Computed values

Formula & Space group & Case & Theory & Remark & Result \\
\hline
TiNbN2 & P4/mmm & - & rSCAN & - & density of states N(E) averaged over approximately E$_F$ ± 0.2 eV 0.472 states/eV per atom \\
Ru7Fe5B3 & P2/m & - & GGA-PBE & - & lattice parameter along the a axis 10.89 angstrom; lattice parameter b 2.838 angstrom; c-axis lattice parameter 11.45 angstrom; β angle of the conventional unit cell 90.10 deg \\
TiPbCSn & P3m1 & - & GGA-PBE & - & density of states N(E) averaged over approximately E$_F$ ± 0.2 eV 0.622 states/eV per atom; spin polarization near the Fermi level 32.82 %; maximum site-projected spin moment 2.090 μ_B \\
TiVO$_4$ & I$\bar{4}$m2 & F$_{222}$ before optimization & GGA-PBE & doubtful: it includes the strain energy of another functional's geometry & ΔH$_f$ -2.61 eV atom⁻¹ \\
TiWCu$_2$ & Pmm2 & - & SCAN & doubtful: it includes the strain energy of another functional's geometry & ΔH$_f$ 0.26 eV atom⁻¹ \\
W2CAl & R-3m & - & PET-OMAD-S (machine-learned potential) & - & lowest zone-center optical phonon frequency (negative if imaginary) 87.57 1/cm \\
IrP$_4$ & Immm & - & PET-OMat-S (machine-learned potential) & doubtful: it includes the strain energy of another functional's geometry & ΔH$_f$ 0.12 eV atom⁻¹ \\
InN & P$\bar{6}$m2 & - & PBE+D3(BJ) & - & total energy per atom referenced to the wurtzite (B4) structure 353.4 meV per atom \\